Simulation summary

| Crystal | Space group | Case | Theory | Remark | Result |
|---|---|---|---|---|---|
| a-InGaZnO4 (low density, 5.53 g/cc) | - | O atom (neighbours Ga at 1.88 Å (which has 4 O), Zn at 1.96 Å (4 O), In at 2.40 Å (6 O), In at 2.41 Å (6 O)), defect-free, quenched sample 3 | LAK ΔSCF on r2SCAN geometries | not checked against measurements; a learned potential made the glass | O 1s core-level binding energy shift relative to the O average in the defect-free film -0.22 eV |
| amorphous SiO2 with a monoclinic HfO2(001) overlayer | - | O atom (bonded to 1 Si at 1.64 Å and 2 Hf at 2.15 to 2.23 Å; 2.2 Å from the defect's centre; 0.1 Å into the amorphous SiO2 from the interface) at an O vacancy with added 2 H (charge 0; 0.3 Å into the amorphous SiO2 from the interface) in a stack | HSE06 ΔSCF | atoms' shifts narrowly missed their lab check; one small model of the interface; atoms move off their sites | defect-induced shift in the O 1s binding energy of the same atom -0.06 eV |
| amorphous In-Ga-Zn oxide (In:Ga:Zn = 5:1:6) | - | O atom (of a hydroxyl; neighbours Zn at 2.02 Å (which has 4 O), In at 2.13 Å (5 O), In at 2.52 Å (6 O); H at 1.014 Å; 1.01 Å from the defect) at interstitial H (charge +1; as a hydroxyl; nearest metals Zn at 2.5 Å, In at 2.5 Å, Ga at 2.6 Å, Zn at 2.7 Å and Zn at 3.0 Å) | HSE06 ΔSCF on r2SCAN geometries | a learned potential made the glass; includes a lasting rearrangement of the glass; without the cell's charged background, about 0.2 eV higher per unit of positive charge | O 1s core-level binding energy shift relative to the O average in the defect-free film 1.19 eV |
| In-Ga-Zn oxide (amorphous, 3:1:1 metal atomic ratio) | - | O atom (of a hydroxyl; neighbours In at 2.13 Å (which has 6 O), In at 2.35 Å (6 O), In at 2.63 Å (6 O); H at 0.991 Å; 0.99 Å from the defect) at an O vacancy holding two H (charge +2; as one H on metal and a hydroxyl; the missing O was bonded to 3 In; nearest metals In at 1.8 Å, In at 2.5 Å, In at 2.7 Å, Zn at 3.3 Å and In at 3.5 Å) | LAK ΔSCF on r2SCAN geometries | a learned potential made the glass; without the cell's charged background, about 0.2 eV higher per unit of positive charge | O 1s core-level binding energy shift relative to the O average in the defect-free film 0.67 eV |
| bare, unpassivated (110) NiAl | - | O atom (in C5MoO5; bonded to C; one of 5 alike) of reacted Mo(CO)6 (split into C5MoO5 (on Al and Ni) and CO (on Ni)), coverage 1.08 per nm² | r2SCAN ΔSCF on r2SCAN+rVV10 geometries | not checked against measurements; other products may be lower | core-level shift (CLS) of O 1s, after addition of the surface's pre-adsorption work function, with respect to O bound to C in the free hexacarbonylmolybdenum(0) molecule -2.48 eV; initial-state part of the O 1s shift (relative to O bonded to C in gaseous hexacarbonylmolybdenum, after adding the adsorbate-free surface's work function) -0.22 eV; final-state (screening) part of the O 1s shift (relative to O bonded to C in gaseous hexacarbonylmolybdenum, after adding the adsorbate-free surface's work function) -2.26 eV |
| anatase TiO2 | - | missing oxygen atom neighboring a hydrogen interstitial defect, charge +1, atom: O with 3 Ti at 1.85 to 2.01 Å, 3.8 Å from the defect | r2SCAN ΔSCF | such values missed their lab check; the H fills the vacancy | change in oxygen 1s binding energy from its perfect-crystal value 0.31 eV; initial-state contribution to the O 1s core-level shift relative to the perfect crystal 0.31 eV; final-state relaxation contribution to the O 1s BE shift from the perfect-lattice value 0.00 eV |
| TiN(001)/monoclinic HfO2(010)/TiN(001) capacitor with excess oxygen (7.5 atoms/nm²) | - | O atom (bonded to 1 Ti at 1.96 Å and 2 Hf at 2.14 to 2.17 Å; 2.8 Å from the defect's centre; 1.9 Å into the monoclinic HfO2(010) from the electrode's outer plane) at an N vacancy (in the electrode's outer plane) in a stack | PBEsol ΔSCF on r2SCAN geometries | atoms' shifts narrowly missed their lab check; one small model of the interface; includes a wider rearrangement of the stack; atoms move off their sites | defect-induced shift in the O 1s binding energy of the same atom 0.58 eV; O 1s binding-energy shift excluding final-state screening, vs. the same atom with no defect 0.61 eV; screening part of the defect-induced O 1s core-level shift (same atom, with vs. without the defect) -0.03 eV |
| C | Fd-3m, no. 227 | aluminum on a lattice site neighboring oxygen on a lattice site, charge +1, atom: O with 3 C at 1.62 Å and 1 Al at 1.75 Å, part of the defect | HSE06 ΔSCF on r2SCAN geometries | such values missed their lab check | O 1s binding energy minus that of interstitial oxygen in charge state 0 3.91 eV |